First-principles data

At the DD-r²SCAN level, Be on Si's site in 4H-SiC (space group P63mc) (in its lowest form at each charge) (remark: the spin is unsure; not checked against measurements) shows an algebraically smallest eigenvalue of Pij, the elastic dipole tensor, in the 0 charge state (positive if the crystal expands) of -2.6 eV, a median of the three elastic dipole tensor eigenvalues for the defect with charge 0 (positive when the crystal tends to expand) of -0.9 eV and a largest principal value of the elastic dipole tensor in charge state 0 (positive for lattice expansion) of 3.1 eV.